First-principles data

CsKAgSb [Ama2], (110) surface, 12.8 Å film by MS-B86bl (remark: doubtful: it includes the strain energy of another functional's geometry) -> E_surf 0.4 J m-2
Pb8S5Se3 [Cm, monoclinic] by GAM (remark: doubtful: it includes the strain energy of another functional's geometry) -> ΔH_f -0.4 eV/atom